optB86b-vdW predicts that Ta2Al5Co in Cmmm (remark: not the ground state; doubtful: it includes the strain energy of another functional's geometry) has an excess enthalpy over a mechanical mixture of I4/mmm TaAl3 and I4/mmm TaCo3 of 123.0 meV per atom.

DFT-PBEsol gives Ta2Al3Co3 in C222 (remark: doubtful: the cell and its end members may not have kept one structure) an excess enthalpy over a mechanical mixture of I4/mmm TaAl3 and I4/mmm TaCo3 of 101.3 meV per atom.

DFT-PBEsol gives Ta2AlCo5 in C222 an excess enthalpy over a mechanical mixture of I4/mmm TaAl3 and I4/mmm TaCo3 of -46.69 meV per atom, a ν (Hill average) of 0.370, a v_L (polycrystal) of 5.215 km s⁻¹, a transverse sound velocity v_t of the polycrystalline aggregate of 2.366 km s⁻¹ and a θ_D^el of 344.8 K.